Calculated properties

r²SCAN+rVV10 predicts that molybdenum oxide (MoO$_{2}$) (P6$_{3}$/mmc) has an elastic shear modulus of 62 GPa and a tensile modulus of 156 GPa.